Simulation summary

An isolated sheet of AlN was studied in DFT-HSE06, where its ionization potential equals 6.1 eV.
A (101̄0) slab of Sn₃SSe₂ in P3̄m1, trigonal (t_film = 10.8 Å) was studied in DFT (LDA), where its electron affinity (EA) equals 4.6 eV.
GeBi₂Te₄ in R3m, rhombohedral was studied in HSE06@PBE, where its calculated largest energy gap near the Fermi level equals 0.345 eV and its calculated E_gap (HOMO-LUMO) equals 0.345 eV. As measured, GeBi2Te4 (R-3m) has an optical gap of 0.23 eV (298 K).
Ga₃AsSb₂ in Imm2, orthorhombic was studied in PET-OMAD-S (machine-learned potential), where its enthalpy of formation equals -0.2 eV/atom.
Within DFT-PBEsol, a (110) slab of InGa in Pm3̄m, cubic (t_film = 7.5 Å) is found to have a density of states N(E) averaged over approximately EF ± 0.2 eV of 0.470 states/eV per atom.
Within DFT-r2SCAN, a (100) slab of RuPt in Pmn2₁, orthorhombic (t_film = 4.1 Å) is found to have a density of states N(E) averaged over approximately EF ± 0.2 eV of 1.480 states/eV per atom.
A neutral O monovacancy (next to 1 Al and 2 Nb) in AlNbO₄ in Pbcn, orthorhombic (supercell size: 48 atoms, reference: pure elements) was studied in r²SCAN+D3(BJ)-ATM (remark: doubtful: it includes the strain energy of another functional's geometry), where its defect formation enthalpy ΔHf equals 6.6 eV.
Within vdW-DF-cx, a (010) slab of TlGaAlP₃ in Imm2, orthorhombic (t_film = 6.0 Å) is found to have an ionization potential of 5.2 eV.